{"formula": "C7H9Cl2GaN", "sg": "C2/m", "xc": "r²SCAN+rVV10", "quadrupole coupling size (Ga) [MHz]": 41.2, "highest NQR line (Ga) [MHz]": 20.8, "field gradient Vzz (Cl) [×10²¹ V/m²]": 14.5, "field gradient's asymmetry (Cl)": 0.09, "quadrupole coupling size (Cl) [MHz]": 28.6, "highest NQR line (Cl) [MHz]": 14.3}
{"formula": "SrScP2O8", "sg": "C2/m", "xc": "r²SCAN", "quadrupole coupling size (Sc) [MHz]": 19.8, "highest NQR line (Sc) [MHz]": 4.17, "field gradient Vzz (P) [×10²¹ V/m²]": -0.92, "field gradient's asymmetry (P)": 0.07}